Computed values

r2SCAN run on Mg3ZnO4 in No. 160, nitrogen-on-oxygen substitution (NO) (site 1 of 8), 4.17% N doping finished: lattice parameter a = 2.966 Å, unit-cell parameter c = 59.62 Å, ⟨dNN⟩ (dopant site, 6-fold coordination) = 2.104 Å, relative change in volume per atom = 0.098 %
HSE06+SOC run on K2Li3I5 in No. 12, zinc-on-lithium substitution (ZnLi) (4-fold site), 1 of 9 replaced finished: theoretical largest gap near EF = 2.201 eV, theoretical energy separation between the highest filled and lowest empty states = 1.105 eV, net spin magnetisation per cell = 0.994 μ_B, largest atomic spin magnetic moment = 0.321 μ_B, maximum absolute local orbital moment = 0.005 μ_B
r2SCAN+D4 run on Bi3Te4, 2D sheet finished: work function φ = 4.36 eV
HSE06 run on Mo2WPt6Ni3 in No. 65 finished: cell volume per atom = 14.0 Å³ per atom
HISS run on (010)-oriented Pd3NiZn2 surface in No. 65, 12.7 Å thick film finished: magnetic moment = 0.18 μB/atom
HSE06 run on TiRh3In2 in No. 123 finished: theoretical bandgap energy = 0.00 eV
GFN1-xTB (tight binding) run on B7N4P3 in Imm2 finished: Voigt–Reuss–Hill shear modulus = 207.6 GPa, Hill Young's modulus EH = 490.6 GPa, Poisson's ratio (Hill) = 0.181, Vickers hardness (empirical model) = 31.35 GPa
rMS-RPBEl run on SnTeS4, Bi substituting for Sn in a sheet, 1 in 12 finished: work function φ = 5.97 eV
MACE-MPA-0 (machine-learned potential) run on BeTe in F-43m, S substituting for Te, 1 in 27 finished: energy of substitution = -0.59 eV
MACE-MPA-0 (machine-learned potential) run on (0001)-oriented Zr6Ti12O surface in No. 166, 9.6 Å thick film finished: specific surface energy = 1.69 J m-2
r2SCAN run on Mo5Ir4Rh in No. 123 finished: E_form = -0.28 eV atom⁻¹
HSE06 run on Nb8Ni3Pt in C2/m finished: cell volume per atom = 15.6 Å³ per atom
SevenNet-0+D3(BJ) (machine-learned potential) run on Rb6Te5Se in No. 157 (remark: doubtful: it relaxed to a cell whose proportions differ from the given one's by over 8%) finished: cell volume per atom = 42.7 Å³ per atom
LDA run on Mg3Ir3ZnGa2 in No. 189, silver-on-iridium substitution (AgIr), 1 of 9 replaced (remark: doubtful: it includes the strain energy of another functional's geometry) finished: energy of substitution = 0.91 eV
HSE06 run on (010)-oriented CdHg3ZnSe5 surface in No. 44, 8.5 Å thick film finished: theoretical bandgap energy = 1.58 eV
r2SCAN run on CoAgCu3 in No. 160 finished: electronic DOS in a window of about ±0.4 eV centered on the Fermi energy = 0.414 states/eV per atom, spin polarisation of the electronic states near the Fermi level = -33.02 %, largest atomic spin magnetic moment = 2.010 μ_B